Calculated properties

rhombohedral Ti2WSi2C5 in R3m / optB88-vdW (remark: doubtful: it includes the strain energy of another functional's geometry) / ΔE_f -0.03 eV/atom